DFT results

Formula; System; Theory; Remark; ΔE of ligand uptake [eV]
SnF4(001) surface; reaction Sn* + F* + Ga(NMe2)3(g) → Sn(NMe2)* + GaF(NMe2)2(g) at a top Sn atom (originally bonded to 6 F), periodic surface cell, 1.65 nm² in area; RPBE//r²SCAN+rVV10; not checked against measurements; -0.47
fluorinated β-Ga2O3(010), θ(F) = 11.6 nm⁻²; reaction Ga(Me2amd)2* + F* + H(Me2amd)(g) → Ga(Me2amd)3* + HF(g) (Me2amd = N,N'-dimethylacetamidinate) at a top Ga atom (originally bonded to 3 F and 2 O), periodic surface cell, 1.37 nm² in area; HSE06-D3(BJ)//r²SCAN+rVV10; "not checked against measurements; a state is an ion pair, not a neutral adsorbed molecule; a state may be metastable; the surface is metastable, as it has a lower form"; 0.30
F-terminated m-ZrO2(-111) (18.0 F nm⁻²); reaction ZrH* + F* + H2(g) → ZrH2* + HF(g) at a top Zr atom (originally bonded to already come out onto the surface, 6.4 Å from its site, and has 6 F), surface: rebuilt, cell area: 1.33 nm²; RPBE//r²SCAN+rVV10; "not checked against measurements; includes a rearrangement of the surface; the surface has many rebuilt forms, and lower ones may exist; the surface is metastable, as it has a lower form"; 1.38
GaF3(01-12) at its fivefold site; reaction Ga(acac)2* + F* + Hacac(g) → Ga(acac)3* + HF(g) at a top Ga atom (originally bonded to 5 F), periodic surface cell, 2.01 nm² in area; r²SCAN+rVV10; "not checked against measurements; a state may be metastable"; 1.12
HfF4(100) carrying one additional HfF4 formula unit; reaction Hf* + F* + CH4(g) → Hf(CH3)* + HF(g) at the added Hf atom (originally bonded to 6 F), periodic surface cell, 1.52 nm² in area; RPBE//r²SCAN+rVV10; not checked against measurements; 2.36
chlorinated monoclinic HfO2(-111), with 9.2 Cl per nm²; reaction Hf(THF)* + THF(g) → Hf(THF)2* at a top Hf atom (originally bonded to 4 O and 3 Cl), 1.31 nm² cell; rev-vdW-DF2//r²SCAN+rVV10; "not checked against measurements; a state may be metastable; crowded by its periodic images; includes the strain of a crowded layer; may include a rearrangement of the surface"; -0.73
ZnF2(110) surface; reaction Zn* + TMEDA(g) → Zn(TMEDA)* (TMEDA = tetramethylethylenediamine) at a top Zn atom (originally bonded to 5 F), periodic surface cell, 1.65 nm² in area; rev-vdW-DF2//r²SCAN+rVV10; not checked against measurements; -2.30
fluorinated (110)-oriented rutile SnO2 with a surface fluorine concentration of 9.3 atoms nm⁻²; reaction Sn* + F* + Hhfac(g) → Sn(hfac)* + HF(g) at a top Sn atom (originally bonded to 5 O and 1 F), periodic surface cell, 1.29 nm² in area; r²SCAN+rVV10; "not checked against measurements; sensitive to the slab's thickness"; 0.27
ZrF4(-111) in the β phase; reaction Zr* + F* + HCl(g) → ZrCl* + HF(g) at a top Zr atom (originally bonded to 6 F), periodic surface cell, 1.80 nm² in area; HSE06-D3(BJ)//r²SCAN+rVV10; not checked against measurements; 0.19
β-ZrF4(100) with one added ZrF4 unit; reaction ZrCl* + F* + HCl(g) → ZrCl2* + HF(g) at the added Zr atom (originally bonded to 6 F), 1.54 nm² cell; r²SCAN+rVV10; not checked against measurements; 0.29
amorphous-state HfOF2; reaction Hf* + F* + HBr(g) → HfBr* + HF(g) at a top Hf atom (originally bonded to 6 F), periodic surface cell, 1.39 nm² in area; ωB97M-V//r²SCAN+rVV10; "not checked against measurements; one site of one small amorphous model"; 0.27
amorphous-state AlF3; reaction Al* + F* + Ga(NMe2)3(g) → Al(NMe2)* + GaF(NMe2)2(g) at a top Al atom (originally bonded to 5 F), periodic surface cell, 1.39 nm² in area; RPBE//r²SCAN+rVV10; "not checked against measurements; one site of one small amorphous model"; 0.65
wurtzite-type ZnO(10-10), clean surface; reaction ZnCl2* + PMe3(g) → ZnCl2(PMe3)* at a top Zn atom (originally bonded to 3 O), periodic surface cell, 1.34 nm² in area; RPBE//r²SCAN+rVV10; "not checked against measurements; a state may be metastable"; -0.71
SiO2(101) (α-cristobalite) with 4.9 F nm⁻²; reaction Si* + F* + CH4(g) → Si(CH3)* + HF(g) at a top Si atom (originally bonded to 3 O and 1 F), periodic surface cell, 1.63 nm² in area; RPBE//r²SCAN+rVV10; not checked against measurements; 1.35
bare h-La2O3(0001) slab; reaction La(OCH3)* + CH3OH(g) → La(OCH3)2* + H* (on O) at a top La atom (originally bonded to 6 O), periodic surface cell, 1.20 nm² in area; HSE06-D3(BJ)//r²SCAN+rVV10; not checked against measurements; -1.36
amorphous-state AlOF; reaction AlBr* + F* + SiBr4(g) → AlBr2* + SiFBr3(g) at a top Al atom (originally bonded to 4 F and 2 O), surface: rebuilt, cell area: 1.39 nm²; ωB97M-V//r²SCAN+rVV10; "not checked against measurements; a state may be metastable; one site of one small amorphous model"; -0.07
fluorinated bixbyite Y2O3(111), with 3.1 F per nm²; reaction Y* + F* + CH4(g) → Y(CH3)* + HF(g) at a top Y atom (originally bonded to 3 O and 3 F), 1.94 nm² cell; HSE06-D3(BJ)//r²SCAN+rVV10; not checked against measurements; 2.88
LaF3(0001) surface; reaction La* + F* + CH4(g) → La(CH3)* + HF(g) at a top La atom (originally bonded to 9 F), periodic surface cell, 1.33 nm² in area; ωB97M-V//r²SCAN+rVV10; not checked against measurements; 2.99
clean TiO2(110) (rutile); reaction Ti* + Hacnac(g) → Ti(acnac)* + H* (on O) (acnac = 4-iminopent-2-en-2-olate) at a top Ti atom (originally bonded to 5 O), periodic surface cell, 1.15 nm² in area; ωB97M-V//r²SCAN+rVV10; "not checked against measurements; a state may be metastable; sensitive to the slab's thickness"; -2.00
YF3(010) surface; reaction Y* + F* + HCOOH(g) → Y(HCOO)* + HF(g) at a top Y atom (originally bonded to 8 F), periodic surface cell, 1.66 nm² in area; ωB97M-V//r²SCAN+rVV10; not checked against measurements; -0.16
amorphous-phase Al2O3, θ(F) = 7.2 nm⁻²; reaction Al* + F* + HCOOH(g) → Al(HCOO)* + HF(g) at a top Al atom (originally bonded to 2 O and 2 F), periodic surface cell, 1.11 nm² in area; RPBE//r²SCAN+rVV10; "not checked against measurements; one patch of a glass that a learned potential made; the surface is metastable, as it has a lower form"; -0.09
LaCl3(10-10) surface; reaction La* + PMe3(g) → La(PMe3)* at a top La atom (originally bonded to 8 Cl), periodic surface cell, 1.96 nm² in area; ωB97M-V//r²SCAN+rVV10; not checked against measurements; -1.35
clean (100) surface of MgO; reaction Mg(OCH3)* + CH3OH(g) → Mg(OCH3)2* + H* (on O) at a top Mg atom (originally bonded to 5 O), periodic surface cell, 1.41 nm² in area; r²SCAN+rVV10; "not checked against measurements; a state may be metastable"; -1.55
MgF2(110); reaction MgBr* + F* + HBr(g) → MgBr2* + HF(g) at a top Mg atom (originally bonded to 5 F), 1.58 nm² cell; HSE06-D3(BJ)//r²SCAN+rVV10; "not checked against measurements; a state may be metastable"; 0.14
NiCl2(10-14); reaction Ni(NMe3)* + NMe3(g) → Ni(NMe3)2* at a top Ni atom (originally bonded to 5 Cl), 1.44 nm² cell; ωB97M-V//r²SCAN+rVV10; not checked against measurements; 0.02
ScF3(100) at its sixfold site; reaction ScCl* + F* + SiCl4(g) → ScCl2* + SiFCl3(g) at a top Sc atom (originally bonded to 6 F), 1.62 nm² cell; HSE06-D3(BJ)//r²SCAN+rVV10; not checked against measurements; -0.36
MgCl2(10-14) surface; reaction Mg* + NMe3(g) → Mg(NMe3)* at a top Mg atom (originally bonded to 5 Cl), periodic surface cell, 1.56 nm² in area; HSE06-D3(BJ)//r²SCAN+rVV10; not checked against measurements; -1.12
InF3(01-12); reaction InI* + F* + HI(g) → InI2* + HF(g) at a top In atom (originally bonded to 6 F), 1.17 nm² cell; rev-vdW-DF2//r²SCAN+rVV10; "not checked against measurements; a state may be metastable"; -0.08
CuCl2(001) surface; reaction Cu* + PMe3(g) → Cu(PMe3)* at a top Cu atom (originally bonded to 4 Cl), periodic surface cell, 1.67 nm² in area; r²SCAN+rVV10; "not checked against measurements; a lower magnetic state may exist; a state may be metastable"; -0.89
PbF2(111) in the β phase; reaction Pb* + F* + Si(CH3)3(OCH3)(g) → Pb(OCH3)* + SiF(CH3)3(g) at a top Pb atom (originally bonded to 7 F), periodic surface cell, 1.35 nm² in area; rev-vdW-DF2//r²SCAN+rVV10; not checked against measurements; 0.59
bare NiO(100); reaction Ni* + Hacac(g) → Ni(acac)* + H* (on O) at a top Ni atom (originally bonded to 5 O), 1.38 nm² cell; r²SCAN+rVV10; not checked against measurements; -1.37